First-principles data

formula & symmetry & system & functional & result \\
\hline
hexagonal CaCo5 intermetallic & P6/mmm & tantalum incorporated on the calcium sublattice, 1 in every 6 substituted & LDA & density of states within about 0.4 eV of the Fermi level 1.498 states/eV per atom; spin polarisation near the Fermi level -65.25 %; net spin moment of the cell 43.27 μB; largest spin moment on one atom 1.588 μB \\
monoclinic AlGa2N2As & Pm & neutral antisite aluminum on the gallium sublattice (site 3 of 4), supercell of 24 atoms & mBEEF & density of states within about 0.4 eV of the Fermi level 0.065 states/eV per atom \\
monoclinic niobium titanium molybdenum sulfide NbTi2Mo2S10 & Cm & neutral sulfur-site vacancy (site 4 of 10), supercell of 30 atoms & vdW-DF-cx & density of states within about 0.4 eV of the Fermi level 0.475 states/eV per atom \\
orthorhombic CaPdBi intermetallic & Pnma & - & BEEF-vdW & density of states within about 0.4 eV of the Fermi level 0.469 states/eV per atom \\
orthorhombic W3TaS6Se2 & Pmm2 & - & r2SCAN+D3(BJ) & density of states within about 0.4 eV of the Fermi level 0.205 states/eV per atom \\
Pd2In3 & P-3m1 & Pb substituting for In (6-fold site), 3.7% Pb & WC & density of states within about 0.4 eV of the Fermi level 0.291 states/eV per atom \\
YPt2Pd & P4/mmm & - & r2SCAN+SOC & density of states within about 0.4 eV of the Fermi level 0.664 states/eV per atom \\
tetragonal NbZrCN & P4mm & hafnium incorporated on the niobium sublattice (next to 1 C and 5 N), Hf doping level: 12.5% & GGA-PBEsol & density of states within about 0.4 eV of the Fermi level 0.342 states/eV per atom \\
orthorhombic zirconium molybdenum nitride ZrMoN2 & Pnma & - & GGA-PBEsol & density of states within about 0.4 eV of the Fermi level 0.303 states/eV per atom \\
WMoC & P-3m1 & neutral W vacancy, 24-atom cell & r2SCAN+SOC & density of states within about 0.4 eV of the Fermi level 0.472 states/eV per atom \\
Sn3Ge4 & R-3m & Al substituting for Ge (site 2 of 4), 1 in 24 & HSE & density of states within about 0.4 eV of the Fermi level 0.110 states/eV per atom \\
tetragonal calcium scandium antimonide CaScSb & P4/nmm & - & r²SCAN & density of states within about 0.4 eV of the Fermi level 0.815 states/eV per atom \\